Calculated properties

We ran ωB97M-V//PBE0-D3(BJ) on the gas-phase reaction Ni(vtms)(CO)3 → Ni(vtms)(CO)2 + CO (vtms: vinyltrimethylsilane) (remark: this method missed its lab check) and found that its ΔH_diss(298 K) of the bond is 53.5 kJ/mol, its Gibbs free energy change of the reaction at 298 K and 1 bar is 8 kJ/mol, its Gibbs free energy change of the reaction at 500 K and 1 bar is -23 kJ/mol and its Gibbs free energy change of the reaction at 700 K and 1 bar is -54 kJ/mol.
We ran ωB97M(2)//PBE0-D3(BJ) on the gas-phase reaction SnCl3(OH) → SnCl3 + OH (remark: not checked against measurements) and found that its ΔH_diss(298 K) of the bond is 364.2 kJ/mol.
When the gas-phase reaction NbF4(NEt2) → NbF4 + NEt2 is calculated with PBE0-D3(BJ) (remark: not checked against measurements), the ΔH_diss(298 K) of the bond is 290.2 kJ/mol and the reaction entropy at 298 K and 1 bar is 191 J/(mol K).
When the gas-phase reaction Pd(PF3)4 → Pd(PF3)3 + PF3 is calculated with ωB97M(2)//PBE0-D3(BJ) (remark: not checked against measurements), the ΔH_diss(298 K) of the bond is 92.5 kJ/mol.
When the gas-phase reaction GaMe2Cl → GaMe2 + Cl is calculated with ωB97M(2)//PBE0-D3(BJ) (remark: not checked against measurements), the ΔH_diss(298 K) of the bond is 459.7 kJ/mol.
We ran CCSD(T)//PBE0-D3(BJ) on the gas-phase reaction GaHEt2 → GaEt2 + H (remark: not checked against measurements) and found that its ΔH_diss(298 K) of the bond is 338.7 kJ/mol.
When the gas-phase reaction Sn(NH2)(NMe2)3 → Sn(NMe2)3 + NH2 is calculated with r2SCAN-D4//PBE0-D3(BJ) (remark: not checked against measurements), the ΔH_diss(298 K) of the bond is 245.0 kJ/mol.
When the gas-phase reaction Hf(NMe2)(OiPr)3 → Hf(OiPr)3 + NMe2 is calculated with ωB97M-V//PBE0-D3(BJ) (remark: not checked against measurements), the ΔH_diss(298 K) of the bond is 379.7 kJ/mol, the Gibbs free energy change of the reaction at 298 K and 1 bar is 319 kJ/mol, the Gibbs free energy change of the reaction at 500 K and 1 bar is 276 kJ/mol and the Gibbs free energy change of the reaction at 700 K and 1 bar is 234 kJ/mol.
When the gas-phase reaction LaF → La + F is calculated with CCSD(T)//PBE0-D3(BJ) (remark: not checked against measurements; spin-orbit coupling is treated only roughly; a ground state's spin is unsure), the ΔH_diss(298 K) of the bond is 643.9 kJ/mol.
When the gas-phase reaction SbCl2 → SbCl + Cl is calculated with CCSD(T)//PBE0-D3(BJ), the ΔH_diss(298 K) of the bond is 303.1 kJ/mol.
We ran ωB97M(2)//PBE0-D3(BJ) on the gas-phase reaction GaCl2(NHiPr) → GaCl2 + NHiPr (remark: not checked against measurements) and found that its ΔH_diss(298 K) of the bond is 348.8 kJ/mol.
When the gas-phase reaction TaCl4(OtBu) → TaCl3(OtBu) + Cl is calculated with ωB97M(2)//PBE0-D3(BJ), the ΔH_diss(298 K) of the bond is 382.1 kJ/mol.
When the gas-phase reaction Ga(mmp)3 → Ga(mmp)2 + mmp (mmp: 1-methoxy-2-methyl-2-propoxo) is calculated with r2SCAN-D4//PBE0-D3(BJ) (remark: not checked against measurements), the ΔH_diss(298 K) of the bond is 366.9 kJ/mol.
When the gas-phase reaction SnH(NMe2)3 → Sn(NMe2)3 + H is calculated with ωB97M(2)//PBE0-D3(BJ), the ΔH_diss(298 K) of the bond is 286.5 kJ/mol.
We ran ωB97M(2)//PBE0-D3(BJ) on the gas-phase reaction CoCp(CO)(thf) → CoCp(CO) + THF (thf: tetrahydrofuran) (remark: this method missed its lab check; a ground state's spin is unsure) and found that its ΔH_diss(298 K) of the bond is 42.1 kJ/mol.
We ran r2SCAN-D4//PBE0-D3(BJ) on the gas-phase reaction Pd(CO)4 → Pd(CO)3 + CO (remark: not checked against measurements) and found that its ΔH_diss(298 K) of the bond is 58.8 kJ/mol.
When the gas-phase reaction Ti(OMe)4(OMe2) → Ti(OMe)4 + Me2O is calculated with r2SCAN-D4//PBE0-D3(BJ) (remark: not checked against measurements), the ΔH_diss(298 K) of the bond is 37.3 kJ/mol.
We ran ωB97M-V//PBE0-D3(BJ) on the gas-phase reaction BCl2(StBu) → BCl2 + StBu (remark: not checked against measurements) and found that its ΔH_diss(298 K) of the bond is 433.7 kJ/mol, its Gibbs free energy change of the reaction at 298 K and 1 bar is 378 kJ/mol, its Gibbs free energy change of the reaction at 500 K and 1 bar is 339 kJ/mol and its Gibbs free energy change of the reaction at 700 K and 1 bar is 301 kJ/mol.
When the gas-phase reaction RhF2 → RhF + F is calculated with ωB97M-V//PBE0-D3(BJ) (remark: not checked against measurements; spin-orbit coupling is treated only roughly; the program warned about an electronic state), the ΔH_diss(298 K) of the bond is 421.3 kJ/mol, the Gibbs free energy change of the reaction at 298 K and 1 bar is 383 kJ/mol, the Gibbs free energy change of the reaction at 500 K and 1 bar is 357 kJ/mol and the Gibbs free energy change of the reaction at 700 K and 1 bar is 330 kJ/mol.
When the gas-phase reaction Y(iPr)Cl2 → YCl2 + iPr is calculated with CCSD(T)//PBE0-D3(BJ) (remark: not checked against measurements), the ΔH_diss(298 K) of the bond is 260.4 kJ/mol.
We ran CCSD(T)//PBE0-D3(BJ) on the gas-phase reaction CoCp(CO)(PH3) → CoCp(CO) + PH3 (remark: a large T1 diagnostic) and found that its ΔH_diss(298 K) of the bond is 134.6 kJ/mol.
When the gas-phase reaction BMe3(OMe2) → BMe3 + Me2O is calculated with ωB97M-V//PBE0-D3(BJ) (remark: this method missed its lab check), the ΔH_diss(298 K) of the bond is 21.2 kJ/mol, the Gibbs free energy change of the reaction at 298 K and 1 bar is -31 kJ/mol, the Gibbs free energy change of the reaction at 500 K and 1 bar is -64 kJ/mol and the Gibbs free energy change of the reaction at 700 K and 1 bar is -96 kJ/mol.
When the gas-phase reaction SnCl3(O2CH) → SnCl3 + O2CH is calculated with PBE0-D3(BJ) (remark: not checked against measurements), the ΔH_diss(298 K) of the bond is 323.7 kJ/mol and the reaction entropy at 298 K and 1 bar is 181 J/(mol K).
When the gas-phase reaction SnF4(C2H4) → SnF4 + C2H4 is calculated with ωB97M(2)//PBE0-D3(BJ) (remark: not checked against measurements; a ligand is only loosely held), the ΔH_diss(298 K) of the bond is 31.2 kJ/mol.